First-principles data

ωB97X-D3(BJ) gives the SiH(CH₃)(OH)₂ + H₂O → SiH(OH)₃ + CH₄ protolysis transition state in the gas phase (S = 0 pathway) a H-C distance (forming bond) of 1.37 Å and a H-C Mayer bond order (forming bond) of 0.43.
HSE06 predicts that the vacancy-Be pair (VO–BeGa) in beta-gallium sesquioxide (space group C2/m) (4 O around the Ga site (mean 1.84 Å) and 3 Ga around the O site (mean 1.91 Å), M = 1 μ_B for charge 0, 0 μ_B for charge -1, charge -1 in its metastable form) (remark: one charge is never the lowest (negative U); from an extrapolated curve; such values missed their lab check) has a relaxation energy (charge -1, from the geometry of charge 0) of 1.23 eV and a Huang Rhys factor (charge -1, from the geometry of charge 0) of 44.
r2SCAN gives a Zn atom (bonded to 4 O; 3.33 Å from the defect) at an O vacancy (charge +2; the missing O was bonded to 4 Zn; nearest metals Zn at 1.9 Å, Zn at 2.1 Å, Zn at 2.4 Å, Zn at 2.9 Å and Zn at 2.9 Å) in amorphous In-Zn-O with In:Zn = 1:3 (remark: not checked against measurements; a learned potential made the glass; without the cell's charged background, about 0.2 eV higher per unit of positive charge; with the core hole its sign may differ) an initial-state Zn 1s binding-energy shift (relative to its element's mean in the defect-free film) of 0.06 eV and an initial-state Zn 1s binding-energy shift (relative to the same atom without the defect) of 0.00 eV.
ωB97M-V/SMD//B3LYP-D4 predicts that the third transition state (TS3) in the aqueous cleavage of the Si-Si bond of Si(OH)₃-Si(SiH₃)₃, a cluster model of silicon, by OH⁻ (3 further explicit waters, etchant at 1 mol/L, associative path; at this point: H transfer) has an intrinsic atomic orbital charge on the central Si of 1.90 e and an intrinsic atomic orbital charge on the leaving Si of -0.32 e.
HSE06 ΔSCF on r2SCAN+rVV10 geometries gives a C atom (in C2H6NSb; bonded to 3 H and N; one of 2 alike) of the adsorbed product of the step O-Sb(NMe2)2* + H → O-Sb(NMe2)* + HNMe2 (earlier: Sb(NMe2)3 binds at O-H and loses NMe2 as HNMe2) on α-cristobalite SiO₂(101) with 4.9 Q³ silanols/nm² (at a coverage of 0.61/nm²) (remark: its lab check passed, but had no case like this; the product may have lower forms; less sure, as electrons probably drifted into a level that the hole pulls down) a core-level C 1s binding energy (from the vacuum level of the adsorbate-free surface, calibrated to one measured line) of 290.88 eV.
r2SCAN ΔSCF on r2SCAN+rVV10 geometries gives a C atom (bonded to 3 H and In; one of 2 alike) of intact adsorbed InMe3 on monoclinic HfO₂(1̄11) fluorinated to 18.3 F atoms/nm² (at a coverage of 0.76/nm²) (remark: not checked against measurements; the surface is metastable, as it has a lower form; partly dissociated, with a bond stretched by over 18%; at best metastable, as a reacted form is lower; a bond of the surface opens) a core-level C 1s binding-energy shift (relative to C bonded to 3 H and In in gaseous InMe3) of 1.12 eV, an initial-state part of the C 1s shift (relative to C bonded to 3 H and In in gaseous InMe3) of 2.10 eV and a final-state (screening) part of the C 1s shift (relative to C bonded to 3 H and In in gaseous InMe3) of -0.98 eV.
harmonic transition-state theory on RPBE//rev-vdW-DF2 predicts that the dissociation of adsorbed CH₃CH₂OH into CH₃CH₂O* and H* on Ru(0001) bearing 2.9 trimethylenemethane per nm² (1.02 nm² cell, tmm: trimethylenemethane) has a log10 of the forward rate constant in s⁻¹ (200 °C) of -4.0, a log10 of the forward rate constant in s⁻¹ (300 °C) of -1.3, a log10 of the forward rate constant in s⁻¹ (400 °C) of 0.6, a log10 of the backward rate constant in s⁻¹ (300 °C, per site at unit coverages) of 6.1 and a log10 of the reaction probability per collision from the gas (300 °C, if the layer doesn't block it) of -17.9.
r2SCAN + T-matrix and Boltzmann transport predicts that Zn on C's site in C (space group Fd-3m) (neutral, 2 unpaired electrons) (remark: this method missed its lab check; leaves out scattering by the defect's spin or reorientation; rough, as its spin state depends on the k-points) has a threshold defect concentration (lowering the lattice thermal conductivity at 300 K by 10%) of 5.8e+17 cm⁻³ and a threshold defect concentration (lowering the lattice thermal conductivity at 300 K by 50%) of 8.9e+18 cm⁻³.
DD-r2SCAN predicts that the Li-Pt pair (Liᵢ–Pt_Si) in diamond cubic elemental silicon (total spin moment of 1 μB in the 0 charge state and 2 μB in the -1 charge state) (remark: the spin is unsure; such values missed their lab check) has an emission width at 0 K (electron capture at charge 0) of 0.11 eV and an emission width at 0 K (hole capture at charge -1) of 0.08 eV.
harmonic transition-state theory on optB88-vdW//rev-vdW-DF2 gives the reaction CH3CHCH3* → CH3CCH3* + H* on Ni/Si-terminated NiSi(010) (axes b < a < c) (remark: the same calculation in rev-vdW-DF2 missed its lab check on barriers) a log10 of the forward rate constant in s⁻¹ (200 °C) of 2.6, a log10 of the forward rate constant in s⁻¹ (300 °C) of 4.4, a log10 of the forward rate constant in s⁻¹ (400 °C) of 5.8 and a log10 of the backward rate constant in s⁻¹ (300 °C, per site at unit coverages) of 4.1.
HSE06 predicts that the P-Al pair (PGe–AlGe) in α-quartz germanium(IV) oxide (charge +1, spin 1/2, about C1 symmetry, nucleus: Al with 4 O at 1.69 to 1.85 Å, part of the defect, 1.85 Å from the atom with the most spin) (remark: HSE06, which gave the structure, may spread the hole too far) has a net spin on the atom (in its Voronoi cell) of -0.013 electrons, a net s spin on the atom (in its PAW sphere) of -0.003 electrons, a net p spin on the atom (in its PAW sphere) of -0.007 electrons and a net d spin on the atom (in its PAW sphere) of -0.003 electrons.
PBEsol on HSE06 geometries predicts that Ga on Al's site next to interstitial H in α-Al2O3 (space group R-3c) (charge 0, spin 1/2, about C3 symmetry, nucleus: Al with 6 O at 1.85 to 1.98 Å, 3.67 Å from the atom with the most spin, mean of 3 alike, the lower in isotropic coupling's size of 2 such) (remark: this charge is never the stable one) has a quadrupole coupling eQVzz/h of ²⁷Al of 2.07 MHz and a net spin on the atom (in its Voronoi cell) of 0.002 electrons.
HSE06-D3(BJ)//r2SCAN+rVV10 gives the reaction Zn(C2H5)2(g) + NH2* → NH(ZnC2H5)* + C2H6(g) (exchange with a surface group; the two bonds swap partners) at a surface Al atom on otherwise uncovered AlN(101̄0) (with H bound to one N next to the site, in a cell of 1.23 nm²) (remark: its k-points omit Γ, so the gap may be too wide) a calculated gap of the thin slab with its surface states (before the step) of 3.99 eV, a highest occupied level of the slab (before the step, relative to vacuum) of -6.09 eV, a lowest unoccupied level of the slab (before the step, relative to vacuum) of -2.10 eV, a calculated gap of the thin slab with its surface states (after the step, with any gaseous product gone) of 3.54 eV, a highest occupied level of the slab (after the step, with any gaseous product gone, relative to vacuum) of -5.64 eV and a lowest unoccupied level of the slab (after the step, with any gaseous product gone, relative to vacuum) of -2.10 eV.
r2SCAN predicts that a Zn atom (bonded to 4 O at 1.92 to 2.08 Å) (the lower in coupling of 2 such) in amorphous Ga-Zn-O with Ga:Zn = 1:5 (pristine, quenched model 4) (remark: such values missed their lab check; a learned potential made the glass) has a quadrupole coupling C_Q of ⁶⁷Zn of -22.2 MHz and a field-gradient asymmetry η of 0.66.
rev-vdW-DF2 predicts that SiH₃SiHSiH₃ adsorbed on the I-precovered (5.6 nm⁻²), Si-terminated (112) surface of tetragonal MoSi₂ (simulation cell of 1.24 nm² in the surface plane) (remark: this method missed its lab check on clean surfaces; the surface itself rearranges; the layer rearranges into a higher form than its reference, and a lower one may exist; the search may have missed a lower arrangement of the layer) has a formation energy (against SiH4(g) and H2(g)) of -0.08 eV and a change in adsorption energy from the clean surface (positive if weaker) of 1.00 eV.
HSE06-D3(BJ)//r2SCAN+rVV10 predicts that a neutral N atom on Si's site in hydrogen-covered 4H-SiC(112̄0) (1.07 nm² slab cell) (remark: r2SCAN+rVV10 missed its lab check; the dopant has lost some of that site's bonds) has a segregation energy from the fifth atomic layer to the top atomic layer, with that site's H gone to the gas as ½ H2 (negative if favourable) of -3.22 eV.